formula & symmetry & system & theory & remark & result \\
\hline
V$_{6}$Mo & C2/m & - & r²SCAN & - & unit-cell parameter a 8.988 Å; b 4.235 Å; c lattice constant 5.024 Å; density 7.019 g/cm3; average nearest-neighbor distance 2.557 Å; lattice parameter β (conventional cell) 96.49 ° \\
Nb$_{2}$Ru$_{3}$Al & P4/mmm & - & vdW-DF & - & DOS near E$_{F}$ (about ±0.2 eV) 0.883 states/eV per atom \\
Co$_{2}$CuAl$_{3}$(1 0 1) surface & P4/mmm & 10.8 Å thick film & r²SCAN & doubtful: the cells may be in different spin or electronic states, so their differences needn't come from the stated change & E$_{surf}$ 2.58 J m-2 \\
BaIrGe$_{3}$ & I4mm & As$_\text{Ge}$ center (4-fold site), 1 in every 15 substituted & r²SCAN & - & energy of substitution -0.36 eV \\
MgNi$_{5}$Te$_{6}$ & P-31m & - & LDA & doubtful: it includes the strain energy of another functional's geometry & E$_{f}$ -0.24 eV/atom \\
In$_{2}$Sb$_{2}$Se$_{3}$Te$_{3}$ & C2/m & - & r2SCAN+D3(BJ) & - & atomic volume 29.2 Å³ per atom \\
Zr$_{3}$TaN$_{2}$ & Cmcm & - & r2SCAN+D3(BJ) & - & DOS near E$_{F}$ (about ±0.4 eV) 0.405 states/eV per atom \\
Pb$_{4}$Cd$_{3}$SeTe$_{6}$ & C2/m & Sn$_\text{Pb}$ center (next to 2 Se and 4 Te), x_Sn = 8.33% & HSE06 & - & theoretical largest E$_{g}$ near the Fermi energy 0.357 eV; theoretical energy of the lowest unoccupied state relative to the highest occupied state 0.357 eV \\